Simulation summary

* gaseous ZnEtI, name: ethyliodozinc: binary-encounter-Bethe (BEB) theory on G0W0 levels//ωB97X-D3(BJ) (remark: not checked against measurements) 10 eV total electron ionisation (EI) cross-section 0.142 Å², 12 eV total electron ionisation (EI) cross-section 1.29 Å², 15 eV total electron ionisation (EI) cross-section 3.38 Å², 20 eV total electron ionisation (EI) cross-section 6.69 Å², 30 eV total electron ionisation (EI) cross-section 11.1 Å², 50 eV total electron ionisation (EI) cross-section 14.1 Å²
* β-Si3N4(0001) with 6.0 NH2 and 6.0 NH per nm², band of the symmetric N-H stretch of weakly hydrogen-bonded NH2 bonded to Hf and Si (one mode per cell) at the reacting site before the step N-HfCl3* + N2H4 → N-HfCl2(NHNH2)* + HCl (earlier: HfCl4 binds at N-H and loses Cl as HCl), 1.5 nm² cell: r²SCAN+rVV10 (remark: such values missed their lab check in r2SCAN+rVV10; rough for a hydrogen-bonded group) anharmonic frequency (Morse estimate) 3295 cm-1
* o-HfO2 in Pca2_1, Ta–Y complex (Ta_Hf–Y_Hf), charge +1, spin 1/2, about C1 symmetry, nucleus: Ta with 7 O at 1.92 to 2.25 Å, part of the defect, 4.84 Å from the atom with the most spin: PBEsol on HSE06 geometries (remark: the electron may be partly the host's own) Voronoi spin population of the atom 0.000 electrons
* a free-standing (001) film of 4 cation layers cut from tetragonal (P42/nmc) ZrO2, indexed on a 3.6 × 3.6 × 5.2 Å cell, with 2 H2O taken up on each face per 26 Å² cell: r²SCAN+rVV10 (remark: not checked against measurements; it may have no barrier to the lower form; only metastable) excess energy over the bulk monoclinic (P21/c) polymorph and free H2O molecules at 0 K 86.6 meV per cation, ΔE above the lowest-energy configuration found for the same film 100 meV per cation
* a Si vacancy near the interface of SiO2 on Si0.5Ge0.5(001) strained to Si, 7.9 Å into the Si0.5Ge0.5 from interface 1, at a site bonded to 2 Ge + 2 Si: hybrid DFT (HSE06) (remark: one site in one model) net spin moment, q = 0 0.00 μ_B, min. Si-Ge distance across vacancy (charge state 0) 2.70 Å
* HfN in Fm-3m, Fe diffusion by exchange with a vacancy, on N's site, paired with a vacancy of N, rich limits set by the pure elements or spontaneous vacancies, ignoring other compounds: RPBE on r²SCAN geometries (remark: the same calculation in r2SCAN missed its lab check; diffusion in real samples may be far faster) diffusion activation energy at the equilibrium vacancy concentration under Hf-rich conditions 2.38 eV, diffusion activation energy at the equilibrium vacancy concentration under N-rich conditions 3.14 eV
* V2AlC in P6_3/mmc, interstitial Au diffusion: RPBE on r²SCAN geometries (remark: not checked against measurements) migration barrier within the (001) plane 0.25 eV, upper bound on the 3D migration barrier 7.93 eV, formation energy of the highest transition state for Au migration, referenced to bulk Au 3.14 eV
* single Cr atom on a free-standing 1H-MoS2 sheet one layer thick, with one S vacancy on its upper face, stretched 6% biaxially: RPBE on r²SCAN+rVV10 geometries (remark: not checked against measurements; from below, a trap on the path costs more to leave) top-to-bottom penetration barrier (E_b) from the as-landed adsorbed state 1.01 eV, ΔE‡ for upward passage through the sheet, relative to the landing site on the lower face 0.33 eV
* interstitial oxygen near the SiO2/Si(001) heterointerface, 0.4 Å into the Si from interface 1, bonded to 2 Si at charge +2, bonded to 2 Si at charge -2: hybrid DFT (HSE06) (remark: one site in one model; shallow levels aren't counted; the defect moves or rebonds away from this site) charge state of lowest formation energy over the whole Si band gap 0.00 e
* polar orthorhombic (Pca21) HfO2 with Mg on 3.12% of the cation sites and Mo on 3.12% of the cation sites, stress-free, one quasi-random Hf30MgMoO64 cell: r²SCAN+rVV10 orientationally averaged static dielectric constant, clamped cell 22.2, low-frequency dielectric constant along [100], the long axis, at constant strain 19.7, constant-strain static dielectric constant, b-axis component 23.7, low-frequency dielectric constant along [001], the polar axis, at constant strain 23.2
* a-Ga-Zn-O (cation ratio Ga:Zn = 5:1), O atom (bonded to 2 Ga and 1 Zn; 3.00 Å from the defect) at an O vacancy holding one H (charge +1; as H on metal; the missing O was bonded to 3 Ga; nearest metals Ga at 1.8 Å, Ga at 2.1 Å, Ga at 2.9 Å, Ga at 3.1 Å and Ga at 3.7 Å): DFT (r2SCAN) (remark: such values missed their lab check; a learned potential made the glass; includes a lasting rearrangement of the glass) electric quadrupole coupling constant C_Q of the O-17 nucleus 5.72 MHz, electric-field-gradient (EFG) asymmetry η 0.51
* rhombohedral LaAlO3 in R-3c, Al-site vacancy, net spin 2 μB at charge +1 and 1 μB at charge 0, in a metastable form at charge 0: HISS (remark: the same atoms are lower as another defect) mass-weighted displacement ΔQ between charge states +1 and 0 4.00 amu^½ Å, largest atom displacement on changing charge state, +1/0 0.31 Å
* 4H-SiC in P6_3mc, Cl–H complex (Cl_C–H_i), on the hexagonal site of C, net spin 1 μB at charge +1 and 0 μB at charge 0, in a metastable form at charge +1: DFT (r2SCAN) (remark: depends on the cell's size; such energies were too low in their lab check) E_em for electron capture at q = +1 (vertical, if radiative) 0.20 eV, vertical photoionization energy for electron emission from charge state 0 0.91 eV, vertical emission energy for recombination of a valence band hole with the defect in charge state 0 1.70 eV, optical ionization energy (vertical) for hole detrapping from charge +1 2.40 eV
* amorphous phase of CaMgSi2O6, one Ar atom, at one cell's bottleneck, in a ring of 1 Ca, 2 Mg, 3 Si and 6 O atoms, centred 1.97 Å from the nearest atom of the undisturbed glass, closest contact Ar to O 2.52 Å: r²SCAN on r²SCAN+rVV10 geometries (remark: not checked against measurements; a learned potential made the glass; bonds of the glass change) activation energy of permeability (peak of the lowest-barrier path across the glass, gas-phase reference) 2.66 eV, diffusion barrier (highest point on the lowest-barrier path through the glass, relative to the lowest-energy site) 2.61 eV
* ordered Mg0.5Zn0.5Se in P-4m2, P-on-Zn substitution, an ordered alloy: r²SCAN+rVV10 with HSE06 band edges (remark: the host's gap may be too narrow) trap level E_t − E_v (+1/0) 1.68 eV, trap depth E_c − E_t (+1/0) 1.26 eV, trap level E_t − E_v (0/-1) 2.33 eV, trap depth E_c − E_t (0/-1) 0.61 eV
* a-InGaZnO (In:Ga:Zn = 3:2:1), O atom (bonded to 2 In and 1 Ga; to 2 In, 1 Ga and 1 Zn without the defect; 3.51 Å from the defect) at interstitial H (charge +1; as a hydroxyl; nearest metals Zn at 2.4 Å, Ga at 2.5 Å, Zn at 2.5 Å, In at 2.9 Å and In at 3.1 Å): DFT (r2SCAN) (remark: such values missed their lab check; a learned potential made the glass) electric quadrupole coupling constant C_Q of the O-17 nucleus 4.02 MHz, electric-field-gradient (EFG) asymmetry η 0.28
* short-circuited ZrN(111)/Ga0.67Sc0.33N(0001)/ZrN(111) capacitor with a wurtzite film and N-terminated electrodes, 8 cation planes thick, ordered alloy with zigzag chains of the rarer cation, rock-salt ZrN strained to fit the film, abrupt single-domain model: PBEsol on r²SCAN+rVV10 geometries (remark: the same calculation in HSE06 missed its lab check; an electrode reconstructed) n-type Schottky barrier with polarisation pointing away from the interface 2.65 eV, electron barrier Φ_e at the interface with positive bound polarization charge 1.25 eV, hole SBH at the interface on the tail side of the polarization vector 0.32 eV, Schottky barrier for holes Φ_Bp (P toward the contact) 1.72 eV
* Cd adatom on free-standing 1L 1H-MoTe2 with one V_Mo point defect, where it lands: r²SCAN+rVV10 Bader charge of Cd 0.23 e, Hirshfeld magnetic moment of Cd 0.11 μ_B, total spin moment of the cell 4 μ_B, closest Cd–Te distance 2.98 Å
* ordered Mg0.125Zn0.875Se in F-43m, C-on-Se substitution, an ordered alloy, on the 16e site with 3 Zn + 1 Mg neighbours at a mean 2.47 Å, in the growth that favours it most, with chemical potentials relative to the elements of 0 eV for C and -1.7 eV for Se: r²SCAN with HSE06 band edges (remark: the defect may not keep this charge in a larger cell; not checked against measurements) charge-state +3 formation energy (E_F at the VB maximum) 4.35 eV
* elementary step SiH3Cl* → SiH3* + Cl* on the Co/Si-terminated CoSi(100) surface precovered by 0.6 iPr-dad nm⁻², 1.56 nm² cell, iPr-dad: 1,4-diisopropyl-1,4-diazabutadiene: r²SCAN+rVV10//rev-vdW-DF2 (remark: the same calculation in rev-vdW-DF2 missed its lab check on clean surfaces' barriers; the slab's lower magnetic state isn't used) transition-state energy relative to the gas-phase reactant -1.62 eV
* wurtzite AlN in P63mc, Y on Al's site next to interstitial N, charge +3, atom: Al with 6 N at 1.82 to 2.33 Å and 1 Al at 2.63 Å, 2.3 Å from the defect: r²SCAN ΔSCF (remark: such values missed their lab check, which had only other elements) final-state relaxation contribution to the Al 2p BE shift from the perfect-lattice value -0.08 eV
* diffusion of the pair of substitutional Cl and a vacancy on Si sites along the coincidence interface of tetragonal WSi2(110) with Ti-terminated TiN(111), matched at 4:9 surface cells, rotated by 0.2°, TiN strained by 1.2% and 0.4%: DFT (r2SCAN) (remark: this method missed its lab check; an idealized interface) [-111] migration barrier 4.14 eV, migration energy in the plane, orthogonal to [-111] 4.14 eV, lowest-direction migration energy relative to bulk 2.58 eV, migration barrier in the easiest direction minus the bulk's, plus the segregation energy 0.11 eV
* a-Ga-Zn-O (cation ratio Ga:Zn = 2:1), O atom (bonded to 1 Ga and 3 Zn; 3.72 Å from the defect) at interstitial H (charge -1; as H on metal; nearest metals Ga at 1.6 Å, Zn at 1.8 Å, Ga at 3.0 Å, Ga at 3.1 Å and Ga at 3.2 Å): LAK on r²SCAN geometries (remark: such values missed their lab check; a learned potential made the glass; usually not the lowest form at this charge; includes a lasting rearrangement of the glass; the sign means little, as η is near 1) electric quadrupole coupling constant C_Q of the O-17 nucleus -3.12 MHz
* AlH3(N(CH3)3) adsorbed on Al/Ni-terminated NiAl(110) precovered with 3.0 (EtCp) per nm², 1.64 nm² cell: rev-vdW-DF2 (remark: this method missed its lab check on clean surfaces) adsorption energy (negative values indicate binding) -1.13 eV
* Ta(NH3)Cp adsorbed on N-terminated ε-TaN(10-11): r²SCAN+rVV10//rev-vdW-DF2 (remark: the same calculation in rev-vdW-DF2 missed its lab check) formation energy taking Ta(s), CH4(g), NH3(g) and H2(g) as the reference states 3.21 eV
* gaseous Sc(MeCp)2I: ωB97X-D3(BJ) molecular dipole moment 4.06 D
* a free-standing (001) film of 6 cation layers cut from polar orthorhombic (Pca21) Hf0.5Zr0.5O2, polar axis c, Hf and Zr in alternate planes, at +1.5% biaxial strain, bare, faces named by its polarization as cut: r²SCAN+rVV10 (remark: not checked against measurements; the film left that phase as it relaxed, and what it became depends on the search) mean cation–O bond length for 3-coordinate O on the negatively polarized surface 2.05 Å, mean Bader charge on O atoms coordinated to 3 cations on the negatively poled surface -1.28 e
* amorphous InGaZnO4 with a surface OH density of 6.9 nm⁻², C atom (in C6H17HfN2O; bonded to 2 H, N and C; C-N 1.46 Å, C-C 1.53 Å) of the adsorbed product of the step O-Hf(NEtMe)3* + H2O → O-Hf(NEtMe)2(OH)* + HNEtMe (earlier: Hf(NEtMe)4 binds at O-H and loses NEtMe as HNEtMe), coverage 0.86 per nm²: r²SCAN ΔSCF on r²SCAN+rVV10 geometries (remark: its lab check passed, but had no case like this; one small patch, and a learned potential made the glass; the surface is metastable, as it has a lower form; the product may have lower forms) binding energy E_b of the carbon 1s level with respect to the vacuum level of the surface without adsorbates (calibrated to one measured line) 289.72 eV
* VN in P-6m2, F trapped at a vacancy of V, F next to 2 V and 4 N: DFT (r2SCAN) (remark: rough, from a coarse k-mesh) trace of the relaxation volume tensor 4.2 Å³
* H interstitial in amorphous In-Zn-O (In:Zn = 1:2), 156-atom sample no. 2, Fermi level at the conduction band minimum, against ½H2: hybrid DFT (HSE06) (remark: a learned potential made the glass; the activation energy is too high, to judge by measurements; corrected for the glass's own relaxation) E_f + E_m (lowest formation energy, long-range migration barrier), q = +1 -0.05 eV
* Mo in Im-3m, Si_Mo–Cl_Mo defect pair, 108-site supercell, 3.25 Å apart, on lattice sites 3.15 Å apart, sharing 2 host neighbours: PBEsol on rescaled r²SCAN geometries (remark: the same calculation in r2SCAN missed its lab check on indium's pairs in Cu and Ag; may not be converged with the k-mesh) E_b (positive if bound) 0.046 eV
* reaction Ir(EtCp)(chd)* → Ir(chd)* + (EtCp)* on Ir(111) precovered with 5.0 O per nm², 1.61 nm² cell, chd: 1,3-cyclohexadiene: optB88-vdW//rev-vdW-DF2 (remark: the same calculation in rev-vdW-DF2 missed its lab check on clean surfaces' barriers; an adsorbed state may be short-lived; DFT didn't follow the whole path) forward barrier E_a,fwd, referenced to the adsorbed reactant 0.96 eV